Calculated properties

formula  space group  method  remark  result
osmium silicide (Os2Si)  #62  r2SCAN  -  lowest antisite pair formation energy 1.23 eV
HoCuTeS  #156  r2SCAN+rVV10  4f moments left out  magnetization M 0.00 μB per atom